Simulation summary

DFT-r2SCAN gives SiGe (C2/c) a volume of 21.4 Å³ per atom.
DFT-PBEsol predicts that Na2SiGeH6 (Pm) has a mean electron mass of 0.43 electron masses.
DFT-PBEsol predicts that Zn₃RuFe₂ (P4/mmm) (keeping the Fe₂RuAl₃ lattice) has a density of states within about 0.2 eV of the Fermi level of 0.886 states/eV per atom, a spin polarisation near the Fermi level of -52.62 % and a largest spin moment on one atom of 2.235 μB.
DFT-r2SCAN gives GaCd₂NaSeS₃ (Cm) a hole mass (harmonic mean over directions) of 0.486 m_e, a highest zone-centre vibration of the computed cell of 344.6 cm⁻¹ and an energy of mixing from NaCd2GaS4 and NaCd2GaSe4 in the I-42m structure of 2.140 meV/atom.